Simulation summary

Within DD-RSH-CAM with spin-orbit coupling, CdIn2SiP4 [I-42m] is found to have a calculated energy by which the lowest direct gap exceeds the band gap with the DD-RSH-CAM functional of 0.00 eV. Within DD-RSH-CAM, K2NiP2 [Cmcm, #63] is found to have a calculated energy by which the lowest direct gap exceeds the band gap with the DD-RSH-CAM functional of 0.15 eV. Within DD-RSH-CAM with spin-orbit coupling, TaOBr3 [P4_2/mnm, #136] is found to have a calculated energy by which the lowest direct gap exceeds the band gap with the DD-RSH-CAM functional of 0.00 eV. ScNbO4 [I4_1md, #109] was studied in DD-RSH-CAM with spin-orbit coupling, where its calculated energy by which the lowest direct gap exceeds the band gap with the DD-RSH-CAM functional equals 0.17 eV. Ge3SiS8 [I-4, #82] was studied in DD-RSH-CAM with spin-orbit coupling, where its calculated energy by which the lowest direct gap exceeds the band gap with the DD-RSH-CAM functional equals 0.02 eV. TlAlO2 [R32] was studied in DD-RSH-CAM with spin-orbit coupling, where its calculated energy by which the lowest direct gap exceeds the band gap with the DD-RSH-CAM functional equals 0.36 eV. Within DD-RSH-CAM with spin-orbit coupling, CuCd2AlTe4 [I-4] is found to have a calculated energy by which the lowest direct gap exceeds the band gap with the DD-RSH-CAM functional of 0.00 eV. Within DD-RSH-CAM with spin-orbit coupling, BaLu2O4 [Pnma, #62] is found to have a calculated energy by which the lowest direct gap exceeds the band gap with the DD-RSH-CAM functional of 0.00 eV. Within DD-RSH-CAM with spin-orbit coupling, molybdenite (MoS2) [P6_3/mmc, #194] is found to have a calculated energy by which the lowest direct gap exceeds the band gap with the DD-RSH-CAM functional of 0.55 eV. LiBe2GaSe4 [Pc, #7] was studied in DD-RSH-CAM with spin-orbit coupling, where its calculated energy by which the lowest direct gap exceeds the band gap with the DD-RSH-CAM functional equals 0.03 eV. Within DD-RSH-CAM with spin-orbit coupling, BeGa4S7 [C2, #5] is found to have a calculated energy by which the lowest direct gap exceeds the band gap with the DD-RSH-CAM functional of 0.00 eV. wurtzite-derived CdGeN2 was studied in DD-RSH-CAM with spin-orbit coupling, where its calculated energy by which the lowest direct gap exceeds the band gap with the DD-RSH-CAM functional equals 0.00 eV.